Simulation summary

Crystal & Space group & Functional & Enthalpy of mixing ΔH_mix from the F-43m end members CdS and CdSe [meV atom⁻¹] \\
\hline
cubic Cd4Se3S & P-43m & Stillinger-Weber (force field) & 3.546 \\
tetragonal Cd2SeS & P-4m2 & SCAN & 6.410 \\